compound  symmetry  system  theory  remark  result
Sn2Rh  Fm-3m  (001) biaxial strain, ε∥ = +2%, ε⊥ = 0  DFT-HSE06  -  density of states within about 0.2 eV of the Fermi level 0.328 states/eV per atom; mean Fermi velocity 9.641 10⁵ m/s; energy relative to the unstrained cell 13.36 meV/atom; mean in-plane stress, positive in tension 4.649 GPa
Ag3Si  Cmmm  -  DFT-HSE06  doubtful  mean Fermi velocity 10.99 10⁵ m/s
Hf2Ti  Cmmm  -  PET-OMat-S (machine-learned potential)  -  lowest optical phonon at the zone centre (negative if imaginary) -65.56 cm⁻¹
In2SnTe4S  P1  -  DFT-PBEsol  doubtful: the cell and its end members may not have kept one structure  energy of mixing from In2SnS5 and In2SnTe5 in the P1 structure 15.52 meV/atom
SnAgCu  P4/nmm  -  DFT-PBEsol  -  phonon-limited resistivity at 300 K 7.8 μΩ cm
SrCaCu2  Fm-3m  -  optPBE-vdW  -  formation energy -0.10 eV per atom
HgSr2O2Br2  C2/m  -  WC  doubtful  hole mass (harmonic mean over directions) 2.250 m_e
oP10-chromium tetraboride  -  -  revTPSS  doubtful: it includes the strain energy of another functional's geometry  formation energy -0.33 eV per atom